Simulation summary

Fr2AsOF5 (I4mm) / HISS / theoretical smallest direct gap 6.201 eV
TiCo$_{4}$Ni$_{3}$ (I4/mmm), pressurized to 9 GPa / CHGNet 0.3.0 (machine-learned potential) / volume 10.8 Å³ per atom
CsScMnI6 (P312), +1.5% biaxial strain in the (0001) plane / DFT-PBEsol / volume 45.5 Å³ per atom
SnBr$_{3}$ (R$\bar{3}$) / HSE06+D3 / theoretical smallest direct gap 3.301 eV
ordered MoS$_{0.5}$Se$_{1.5}$ (P3m1), +3% (0001) biaxial strain, out-of-plane dimension fixed / r²SCAN+D3(BJ) / mean distance to the nearest neighbour 2.510 Å / shortest distance from Mo to its first shell of neighbours 2.444 Å / longest distance from Mo to its first shell of neighbours 2.550 Å
Sc$_{2}$In$_{3}$AlN$_{6}$ (P3m1), biaxial ε$_{∥}$ = +3.6%, (0001) plane / DFT (r2SCAN) / energy relative to the unstrained cell 40.07 meV/atom / mean in-plane stress, positive in tension 14.86 GPa
Na$_{3}$Sc$_{3}$Ga$_{2}$N$_{6}$ (P$\bar{6}$), biaxial ε$_{∥}$ = +1.6%, (0001) plane / DFT-PBEsol / energy relative to the unstrained cell 3.174 meV/atom / mean in-plane stress, positive in tension 2.410 GPa
TiCo3Ni2 (Amm2) / PET-OMat-S (machine-learned potential) / formation energy -0.08 eV per atom